orthorhombic Ag2MnZrSe4 [Fmm2] by PBEsol+DMFT => largest paramagnetic-state d-shell local moment at long times 4.744 μ_B, max. instantaneous d moment 4.772 μ_B
SrNi2Si2N [I4/mmm], +2% uniaxial strain along [100] by PBEsol+DMFT => largest paramagnetic-state d-shell local moment at long times 0.054 μ_B, max. instantaneous d moment 0.974 μ_B, effective mass enhancement 1.168
TaVPt6 [Cmmm] by PBEsol+DMFT => largest paramagnetic-state d-shell local moment at long times 0.698 μ_B, max. instantaneous d moment 2.002 μ_B, effective mass enhancement 1.342
Ti2NbPd [Fm-3m] by PBEsol+DMFT => largest paramagnetic-state d-shell local moment at long times 0.227 μ_B, max. instantaneous d moment 1.780 μ_B, effective mass enhancement 1.171
Cr2MoFe [R-3m] by PBEsol+DMFT => largest paramagnetic-state d-shell local moment at long times 1.374 μ_B, max. instantaneous d moment 2.160 μ_B
V3Mn6AlGa2 [Immm] by PBEsol+DMFT => largest paramagnetic-state d-shell local moment at long times 1.655 μ_B, max. instantaneous d moment 2.590 μ_B, effective mass enhancement 3.128
cubic Ca2LaFeO6 [Fm-3m] by PBEsol+DMFT (remark: not the ground state) => largest paramagnetic-state d-shell local moment at long times 2.900 μ_B, max. instantaneous d moment 3.157 μ_B
monoclinic HfV2S2Se3Te [Cm] by PBEsol+DMFT => largest paramagnetic-state d-shell local moment at long times 0.843 μ_B, max. instantaneous d moment 1.956 μ_B, effective mass enhancement 1.692
rhombohedral Hf2TiN2 [R-3m], strained +3.38% in shear between [0001] and [1-100] by PBEsol+DMFT => largest paramagnetic-state d-shell local moment at long times 0.069 μ_B, max. instantaneous d moment 1.406 μ_B, effective mass enhancement 1.052
TaMoCuPt [Pmmm] by PBEsol+DMFT => largest paramagnetic-state d-shell local moment at long times 0.267 μ_B, max. instantaneous d moment 1.765 μ_B, effective mass enhancement 1.124
tetragonal MgRhNi2C [P4/mmm], with the lattice vectors of MgCoNi2C by PBEsol+DMFT => largest paramagnetic-state d-shell local moment at long times 0.065 μ_B, max. instantaneous d moment 1.166 μ_B, effective mass enhancement 1.193
rhombohedral BaCrF6 [R-3m] by PBEsol+DMFT => largest paramagnetic-state d-shell local moment at long times 1.965 μ_B, max. instantaneous d moment 2.208 μ_B
NiZn2 [P-3m1] by PBEsol+DMFT => largest paramagnetic-state d-shell local moment at long times 0.119 μ_B, max. instantaneous d moment 0.926 μ_B, effective mass enhancement 1.403
hexagonal HfTi2 [P-6m2] by PBEsol+DMFT => largest paramagnetic-state d-shell local moment at long times 0.185 μ_B, max. instantaneous d moment 1.677 μ_B, effective mass enhancement 1.167
tetragonal NiLiZn5 [P4/mmm] by PBEsol+DMFT => largest paramagnetic-state d-shell local moment at long times 0.042 μ_B, max. instantaneous d moment 0.861 μ_B, effective mass enhancement 1.064
orthorhombic Ni5Ge [Cmmm] by PBEsol+DMFT => largest paramagnetic-state d-shell local moment at long times 0.173 μ_B, max. instantaneous d moment 1.021 μ_B, effective mass enhancement 1.753
Sc3NiGa2Al3 [P-62m] by PBEsol+DMFT => largest paramagnetic-state d-shell local moment at long times 0.000 μ_B, max. instantaneous d moment 0.990 μ_B, effective mass enhancement 1.023
tetragonal Zr4CoPd [P4/mmm] by PBEsol+DMFT => largest paramagnetic-state d-shell local moment at long times 0.686 μ_B, max. instantaneous d moment 1.555 μ_B, effective mass enhancement 1.486
C16 Zr2Ni [I4/mcm] by PBEsol+DMFT => largest paramagnetic-state d-shell local moment at long times 0.030 μ_B, max. instantaneous d moment 1.039 μ_B, effective mass enhancement 1.051
cubic VPd3Se4 [P-43m], with the lattice vectors of VNi3Se4 by PBEsol+DMFT => largest paramagnetic-state d-shell local moment at long times 0.306 μ_B, max. instantaneous d moment 1.875 μ_B, effective mass enhancement 1.122
tetragonal Zr2NiIn [P4/mmm] by PBEsol+DMFT => largest paramagnetic-state d-shell local moment at long times 0.111 μ_B, max. instantaneous d moment 1.048 μ_B, effective mass enhancement 1.092
orthorhombic iron monoaluminide [Imma], at a pressure of 2 GPa by PBEsol+DMFT => largest paramagnetic-state d-shell local moment at long times 1.145 μ_B, max. instantaneous d moment 1.981 μ_B, effective mass enhancement 3.084
cubic Ti3Rh [Pm-3n] by PBEsol+DMFT => largest paramagnetic-state d-shell local moment at long times 0.225 μ_B, max. instantaneous d moment 1.643 μ_B, effective mass enhancement 1.220
rhombohedral Ba3NiO4 [R-3c] by PBEsol+DMFT => largest paramagnetic-state d-shell local moment at long times 1.883 μ_B, max. instantaneous d moment 1.927 μ_B
NiTi martensite, strained +3.6% in shear between [100] and [010] by PBEsol+DMFT => largest paramagnetic-state d-shell local moment at long times 0.110 μ_B, max. instantaneous d moment 1.631 μ_B, effective mass enhancement 1.212
hexagonal Ti4Cd3 [P6/mmm] by PBEsol+DMFT => largest paramagnetic-state d-shell local moment at long times 0.495 μ_B, max. instantaneous d moment 1.806 μ_B, effective mass enhancement 1.353
orthorhombic VGa [Cmcm] by PBEsol+DMFT => largest paramagnetic-state d-shell local moment at long times 0.286 μ_B, max. instantaneous d moment 1.950 μ_B, effective mass enhancement 1.372
TiAu4 [I4/m] by PBEsol+DMFT => largest paramagnetic-state d-shell local moment at long times 0.341 μ_B, max. instantaneous d moment 1.684 μ_B, effective mass enhancement 1.295
trigonal NbVW [P-3m1] by PBEsol+DMFT => largest paramagnetic-state d-shell local moment at long times 0.318 μ_B, max. instantaneous d moment 1.868 μ_B, effective mass enhancement 1.210
tetragonal CoNiCu4 [P4/mmm] by PBEsol+DMFT => largest paramagnetic-state d-shell local moment at long times 1.156 μ_B, max. instantaneous d moment 1.673 μ_B, effective mass enhancement 2.970
cubic BaSrNb2O6 [Fm-3m], at a pressure of 10 GPa by PBEsol+DMFT => largest paramagnetic-state d-shell local moment at long times 0.159 μ_B, max. instantaneous d moment 1.484 μ_B, effective mass enhancement 1.200
trigonal PdTeSe [P3m1] by PBEsol+DMFT => largest paramagnetic-state d-shell local moment at long times 0.034 μ_B, max. instantaneous d moment 0.876 μ_B, effective mass enhancement 1.025